Simulation summary

[r2SCAN+rVV10] Si(111) with a full monolayer of F, one bound to each top Si atom, B atom (in BCl2; bonded to 2 Cl, and to F of the surface) of reacted BCl3 (split into BCl2F (with F from the slab, with no bond to the surface) and Cl (on Si)), at a coverage of 0.87/nm² (remark: an idealized termination; other products may be lower): boron–chlorine bond length = 1.74 Å, B–F bond length to the surface = 1.31 Å, vertical distance above the highest heavy atom of the adsorbate-free surface = 2.7 Å